Pb2CoTeO6 (C2/m), neutral Pb vacancy, 30-atom cell, from the pure elements
functional: DFT-PBEsol
defect formation enthalpy ΔH$_{f}$: 2.26 eV